Computed values

- amorphous hydrogenated silicon carbonitride (a-SiCN:H) containing 39 at.% hydrogen (Si₃₆N₂₂C₂₈H₅₄ model), reaction Si-C + NH3 → Si-NH2 + H-C of one molecule with one Si-C bond, at one 1.92 Å bond picked for a low transition state, with the attacked Si bonded to 2 N and 2 C, and the leaving C to 1 H and 3 Si at angles of 93°, 102° and 146° to the bond, at the transition state: r2SCAN+rVV10 (remark: the glass is a bond-switching model) attacked-Si Bader charge 2.88 e, q_Bader(leaving C) -1.97 e, atoms-in-molecules (AIM) net charge of the molecule's nitrogen -1.50 e, net atomic charge of the transferred H from Bader analysis 0.48 e
- OSG (SiCOH) with one methyl group per three Si atoms (modeled as Si₃₀C₁₀O₅₅H₃₀), reaction Si-O + NH3 → Si-NH2 + H-O of one molecule with one Si-O bond, at one 1.63 Å bond picked for a low product, with the attacked Si bonded to 3 O and 1 C, and the leaving O to 2 Si at an angle of 151° to the bond, before the molecule comes: r2SCAN+rVV10 (remark: the glass is a bond-switching model) attacked-Si Bader charge 3.15 e, q_Bader(leaving O) -1.65 e
- amorphous Al₂SiO₅ network, reaction Si-O + HF → Si-F + H-O of one molecule with one Si-O bond, at one 1.61 Å bond picked for a low product, with the attacked Si bonded to 4 O, and the leaving O to 1 Si and 1 Al at an angle of 155° to the bond, before the molecule comes: r2SCAN+rVV10 (remark: a learned potential made the glass) attacked-Si Bader charge 3.25 e, q_Bader(leaving O) -1.64 e
- a-SiC:H (42 at.% H, Si₄₀C₄₄H₆₀), reaction Si-Si + HCl → Si-Cl + H-Si of one molecule with one Si-Si bond, at one 2.49 Å bond picked for a low product, with the attacked Si bonded to 1 H, 2 C and 1 Si, and the leaving Si to 3 C and 1 Si at angles of 98°, 107° and 135° to the bond, at the transition state: r2SCAN+rVV10 (remark: the glass is a bond-switching model; the highest of 3 saddles) attacked-Si Bader charge 2.07 e, q_Bader(leaving Si) 2.10 e, atoms-in-molecules (AIM) net charge of the molecule's chlorine -0.47 e, net atomic charge of the transferred H from Bader analysis 0.07 e
- Si₃₂C₁₆O₄₈H₃₂ supercell representing OSG (SiCOH) with one CH₂ bridge per three oxygen bridges, reaction Si-O + HBr → Si-Br + H-O of one molecule with one Si-O bond, at one 1.62 Å bond picked for a low product, with the attacked Si bonded to 4 O, and the leaving O to 2 Si at an angle of 131° to the bond, in the product: r2SCAN+rVV10 (remark: the glass is a bond-switching model) attacked-Si Bader charge 3.16 e, q_Bader(leaving O) -1.49 e, atoms-in-molecules (AIM) net charge of the molecule's bromine -0.71 e, net atomic charge of the transferred H from Bader analysis 0.66 e
- amorphous silicon oxycarbide with 9% C and no H (modelled as Si42C10O64), reaction Si-O + NH3 → Si-NH2 + H-O of one molecule with one Si-O bond, at one 1.67 Å bond picked for a low transition state, with the attacked Si bonded to 4 O, and the leaving O to 2 Si at an angle of 158° to the bond, in the product: r2SCAN+rVV10 (remark: the glass is a bond-switching model) attacked-Si Bader charge 3.23 e, q_Bader(leaving O) -1.52 e, atoms-in-molecules (AIM) net charge of the molecule's nitrogen -1.59 e, net atomic charge of the transferred H from Bader analysis 0.65 e
- amorphous silicon nitride with excess silicon and 13 at.% incorporated H (SiN:H, simulated as Si₅₂N₅₆H₁₆), reaction Si-Si + HF → Si-F + H-Si of one molecule with one Si-Si bond, at one 2.34 Å bond picked as typical, with the attacked Si bonded to 3 N and 1 Si, and the leaving Si to 3 N and 1 Si at angles of 94°, 101° and 129° to the bond, with the molecule beside it, before it reacts: r2SCAN+rVV10 (remark: the glass is a bond-switching model) attacked-Si Bader charge 2.40 e, q_Bader(leaving Si) 2.24 e, atoms-in-molecules (AIM) net charge of the molecule's fluorine -0.81 e, net atomic charge of the transferred H from Bader analysis 0.67 e
- organosilicate glass (SiCOH) with two methyl groups to three Si (modelled as Si27C18O45H54), reaction Si-O + HF → Si-F + H-O of one molecule with one Si-O bond, at one 1.63 Å bond picked as typical, with the attacked Si bonded to 3 O and 1 C, and the leaving O to 2 Si at an angle of 148° to the bond, before the molecule comes: r2SCAN+rVV10 (remark: the glass is a bond-switching model) attacked-Si Bader charge 3.17 e, q_Bader(leaving O) -1.64 e
- amorphous Si₂N₂O network, reaction Si-N + H2 → Si-H + H-N of one molecule with one Si-N bond, at one 1.69 Å bond picked as typical, with the attacked Si bonded to 1 O and 3 N, and the leaving N to 3 Si at angles of 90° and 156° to the bond, before the molecule comes: r2SCAN+rVV10 (remark: a learned potential made the glass) attacked-Si Bader charge 3.15 e, q_Bader(leaving N) -2.32 e
- a-Si:H with C_H = 10 at.% (simulation cell: H₁₂Si₁₀₈), reaction Si-Si + NH3 → Si-NH2 + H-Si of one molecule with one Si-Si bond, at one 2.45 Å bond picked for a low product, with the attacked Si bonded to 1 H and 3 Si, and the leaving Si to 4 Si at angles of 109°, 119° and 122° to the bond, before the molecule comes: r2SCAN+rVV10 (remark: a learned potential made the glass) attacked-Si Bader charge 0.44 e, q_Bader(leaving Si) 0.04 e
- hydrogenated silicon nitride glass (SiN:H, H atomic fraction 20%) represented by Si₄₄N₆₂H₂₆, reaction Si-N + CH3OH → Si-OCH3 + H-N of one molecule with one Si-N bond, at one 1.79 Å bond picked for a low transition state and for a low product, with the attacked Si bonded to 1 H and 3 N, and the leaving N to 1 H and 2 Si at angles of 109° and 136° to the bond, in the product: r2SCAN+rVV10 (remark: the glass is a bond-switching model; the molecule falls apart with next to no barrier) attacked-Si Bader charge 3.04 e, q_Bader(leaving N) -1.59 e, atoms-in-molecules (AIM) net charge of the molecule's oxygen -1.41 e, net atomic charge of the transferred H from Bader analysis 0.44 e
- amorphous SiBCN with 8% H (modelled as Si28B24N54C8H10), reaction Si-C + NH3 → Si-NH2 + H-C of one molecule with one Si-C bond, at one 1.77 Å bond picked for a low transition state and for a low product, with the attacked Si bonded to 2 N and 1 C, and the leaving C to 1 B and 2 Si at angles of 110° and 117° to the bond, at the transition state: r2SCAN+rVV10 (remark: the glass is a bond-switching model; the attacked bond doesn't fully break) attacked-Si Bader charge 3.00 e, q_Bader(leaving C) -2.46 e, atoms-in-molecules (AIM) net charge of the molecule's nitrogen -1.60 e, net atomic charge of the transferred H from Bader analysis 0.36 e
- organosilicate glass (SiCOH) with one methyl group to each Si (modelled as Si22C22O33H66), reaction Si-CH3 + H2 → Si-H + CH4 of one molecule with one Si-CH3 bond, at one 1.85 Å bond picked as typical, with the attacked Si bonded to 3 O and 1 C, and the leaving C to 3 H and 1 Si at angles of 110°, 111° and 112° to the bond, at the transition state: r2SCAN+rVV10 (remark: the glass is a bond-switching model; other bonds change too) attacked-Si Bader charge 3.18 e, q_Bader(leaving C) -0.54 e, q_Bader(attacking H of the molecule) -0.51 e, net atomic charge of the transferred H from Bader analysis 0.11 e
- regular-density glassy SiO₂ (structure created by bond switching), reaction Si-O + H2O → Si-OH + H-O of one molecule with one Si-O bond, at one 1.61 Å bond picked as typical, with the attacked Si bonded to 4 O, and the leaving O to 2 Si at an angle of 166° to the bond, with the molecule beside it, before it reacts: r2SCAN+rVV10 (remark: the glass is a bond-switching model) attacked-Si Bader charge 3.28 e, q_Bader(leaving O) -1.64 e, atoms-in-molecules (AIM) net charge of the molecule's oxygen -1.23 e, net atomic charge of the transferred H from Bader analysis 0.63 e
- hydrogenated amorphous silicon carbonitride (SiCN:H) with 21% H (modelled as Si46N32C26H28), reaction Si-H + NH3 → Si-NH2 + H2 of one molecule with one Si-H bond, at one 1.49 Å bond picked for a low transition state, with the attacked Si bonded to 1 H and 3 C, and the leaving H to 1 Si, in the product: r2SCAN+rVV10 (remark: the glass is a bond-switching model) attacked-Si Bader charge 2.86 e, atoms-in-molecules (AIM) net charge of the molecule's nitrogen -1.67 e
- borophosphosilicate glass (Si₂₈B₆P₄O₇₅, B:P:Si = 3:2:14), reaction Si-O + NH3 → Si-NH2 + H-O of one molecule with one Si-O bond, at one 1.63 Å bond picked for a low transition state, with the attacked Si bonded to 4 O, and the leaving O to 1 P and 1 Si at an angle of 151° to the bond, at the transition state: r2SCAN+rVV10 (remark: the glass is a bond-switching model) attacked-Si Bader charge 3.24 e, q_Bader(leaving O) -1.52 e, atoms-in-molecules (AIM) net charge of the molecule's nitrogen -1.49 e, net atomic charge of the transferred H from Bader analysis 0.57 e